DFT results

At the rev-vdW-DF2 level, SiCH₃ adsorbed on the mixed cobalt/silicon-terminated (100) face of CoSi already covered with 6.8 nitrogen atoms per square nanometer (1.17 nm² cell) (remark: the surface itself rearranges; the layer rearranges into a lower form than its reference; may include a further rebuilding of the surface) shows a net adsorbate charge (Bader partitioning of the electron density) of 0.46 e, a Δφ on adsorption of -0.35 eV and a highest unscaled harmonic adsorbate frequency ω_max of 3034 1/cm. At the PBE0-D3(BJ) on r2SCAN+rVV10 geometries level, the reaction Ge-Se + HCl → Ge-Cl + H-Se of one molecule with one Ge-Se bond in glassy GeSe (at one 2.4 Å bond picked as typical, with the attacked Ge bonded to 2 Se and 2 Ge, and the leaving Se to 2 Ge at an angle of 96° to the bond) (remark: the same calculation in r2SCAN+rVV10 missed its lab check on reaction energies; a learned potential made the glass; the attacked bond doesn't fully break) shows a ΔrE relative to the infinitely separated molecule and glass, negative if exoergic of 1.22 eV. According to rev-vdW-DF2//r2SCAN+rVV10, the etch step *Ga + *NH2 + HI(g) → *Ga-I + NH3(g) (HI turning NH2 into NH3) on NH₂/NH₃-terminated GaN(0001) (3:1 ratio, one ligand on every top Ga) (1.05 nm² cell) (remark: not checked against measurements; a higher saddle may lie on the way; the polar slab has an unscreened field; the saddle covers only a later part of the step; the saddle may be that of another motion) has an activation barrier relative to the initial state of 1.01 eV and a transition-state energy relative to the separated reactants of -0.01 eV. At the ωB97M-V/SMD//B3LYP-D4 level, Si-N bond breaking in silicon nitride (modeled by the cluster Si(NH₂)₂(OH)-NHSiH₃) by an aqueous HF/HOAc etchant (3 further explicit waters, etchant at 1 mol/L, its parts already together, associative path) (remark: this method missed its lab check) shows an activation free energy from the separated reactants to the first transition state (Si–F bond formation) at 25 °C of -3.5 kJ/mol, a relative free energy ΔG of the adduct IM1 at 25 °C (separated reactants taken as zero) of -54.0 kJ/mol and a relative Gibbs energy of the third transition state (Si-O bond formation, 25 °C, separated reactants = 0) of -42.5 kJ/mol. At the r2SCAN ΔSCF on r2SCAN+rVV10 geometries level, a surface Ti atom (bonded to 5 O, and to Cl of the adsorbate; 1.5 Å below the adsorbate-free surface's top heavy atom) beside the adsorbed product of the step O-H* + TiCl4 → O-TiCl3* + HCl on hydroxylated (001) surface of anatase TiO₂ with 4.7 terminal OH groups per nm² (coverage 0.78 per nm²) (remark: its lab check passed, but had no case like this; the real surface's full reconstruction is left out; the product may have lower forms; less sure for a transition metal in a compound) shows an initial-state component of the Ti 2p3/2 binding energy shift with respect to the substrate line of 0.04 eV. According to r2SCAN+rVV10, Ti(OiPr)4 adsorbed on fluorinated monoclinic ZrO2(-111), with 18.0 F per nm² (coverage 0.56 per nm², intact) (remark: the surface is metastable, as it has a lower form; a bond of the surface opens) has a Bader net charge on the adsorbed molecule or its fragments of 0.33 e and a change in vacuum level on adsorption of -1.87 eV. At the harmonic transition-state theory on optB88-vdW//rev-vdW-DF2 level, the reaction Al(acac)I2* → Al(acac)I* + I* on Al-terminated Ni2Al3(10-11) (acac: acetylacetonate) (remark: the same calculation in rev-vdW-DF2 missed its lab check on barriers; no saddle, as the path falls straight to the products) shows a log10 of the forward rate constant in s⁻¹ at 200 °C of 11.8, a log10 of the forward rate constant in s⁻¹ at 300 °C of 11.9, a log10 of the forward rate constant in s⁻¹ at 400 °C of 12.0, a common logarithm of the rate constant of the back reaction in s⁻¹ per site, at 300 °C and unit coverages of 5.6 and a log10 γ at 300 °C, γ = reaction probability per gas-surface collision of 0.0. At the ωB97M-V/SMD//B3LYP-D4 level, cleavage of Hf–O in Hf(OH)₃–OZr(OH)₃ by HF₂⁻ (aq.), doped or mixed HfO₂ cluster model (3 further explicit waters, etchant at 1 mol/L, a path on which the metal first binds the new group) (remark: this method missed its lab check; includes the metal's uptake of water; the metal may hold too few waters; forms with a further bridge, which can be much lower, were left out) shows a Gibbs free energy of the reactant complex relative to the separated reactants at 25 °C of -70.8 kJ/mol, a Gibbs free energy difference ΔG at 25 °C of transition state 1 (Hf-F formation accompanied by H transfer) with respect to the sum of the isolated reactants of -62.4 kJ/mol, a G(first intermediate) − G(separated reactants) at 25 °C (intermediate with the bond intact and a new non-water group on the metal) of -135.3 kJ/mol, a Gibbs free energy of TS2 (Hf–F bond formation) relative to the separated reactants at 25 °C of -103.0 kJ/mol, a ΔG of the second intermediate vs. separated reactants (bond intact, new ligand other than H2O on the metal, 25 °C) of -174.4 kJ/mol and a free energy of the third transition state (Hf-O bond breaking) with respect to the isolated reactants at 25 °C of -119.7 kJ/mol. According to ωB97M-V//ωB97X-D3(BJ), gaseous LaH(OiPr)2 (name: hydridodiisopropoxolanthanum) has a proportion of H 1s character in the vertically ionised molecular orbital of 64 %, a proportion of La 5d character in the vertically ionised molecular orbital of 12 %, a proportion of La 6s character in the vertically ionised molecular orbital of 10 %, a proportion of O 2p character in the vertically ionised molecular orbital of 7 % and an rms radius of the hole orbital for vertical ionization of 1.6 angstrom. At the r²SCAN level, Sb diffusion via vacancies in tungsten silicide WSi₂ [I4/mmm] (on Si's site, paired with a vacancy of Si) (remark: this method missed its lab check; may not be converged with the cell's size) shows a diffusion activation energy at constant vacancy concentration of -0.03 eV. At the PBEsol on HSE06 geometries level, N on O's site next to Sc on Hf's site in monoclinic HfO2 [P21/c] (charge +1, spin 1/2, on the O site with 3 Hf at a mean 2.08 Å, about C1 symmetry, nucleus: Hf with 6 O at 2.05 to 2.24 Å and 1 N at 2.22 Å, 2.22 Å from the atom with the most spin) (remark: the isotropic part lacks core polarization) shows an isotropic component of the ¹⁷⁷Hf hyperfine tensor of -15.8 MHz and an axial part (A∥ − A_iso)/2 of the ¹⁷⁷Hf hyperfine tensor of -0.75 MHz. At the DD-r2SCAN level, a Pd_Al center in wurtzite AlN (net spin 2 μB at charge +1 and 3 μB at charge 0) (remark: such values missed their lab check) shows a PL FWHM (0 K, electron capture, initial charge +1) of 0.49 eV and a spectral width of the emission at T = 0 K (h⁺ capture, initial q = 0) of 0.45 eV.